First-principles data

r2SCAN with spin–orbit coupling gives ordered Mg0.5Cd0.5S (C2/m, no. 12) a r2SCAN Eg w/ SOC of 1.51 eV.
HSE06 predicts that Sr2P2Se6 (R-3, no. 148) has a calculated band gap of 3.0 eV.